r2SCAN predicts that an O atom (bonded to 2 In and 1 Zn; 3.61 Å from the defect) at an O vacancy (charge +2; the missing O was bonded to 1 In, 1 Ga and 1 Zn; nearest metals In at 2.1 Å, Ga at 2.3 Å, Zn at 2.4 Å, In at 3.0 Å and In at 3.4 Å) in a-InGaZnO$_4$ (remark: not checked against measurements; a learned potential made the glass; without the cell's charged background, about 0.2 eV higher per unit of positive charge; with the core hole its sign may differ) has an initial-state O 1s core-level shift (CLS) from the mean O binding energy in the defect-free film of -0.40 eV and an initial-state ΔBE(O 1s) vs. the same atom without the defect of 0.12 eV.